r2SCAN+D3(BJ)-ATM gives N-site C (site 1 of 3) in hexagonal Hf1 N3 Nb2 [P-6m2] (1 of 24 replaced) a substitution energy of 1.46 eV.

r2SCAN+rVV10 gives Al substituting for Ga (next to 8 Ga, 2 La and 2 Sc) in LaScGa6 [P4/mmm] (1 in 24) (remark: doubtful: the cells may differ in a second way, such as a distortion that only some of them made, so their differences needn't come from the stated change) a substitution energy of 0.12 eV.